yttrium scandium gallium nitride (Y6ScGaN8) (space group C2/m), -1.5% uniaxial strain along [010] by PBEsol -> strain energy per atom 2.796 meV per atom, σ_uniaxial (tensile > 0) -4.415 GPa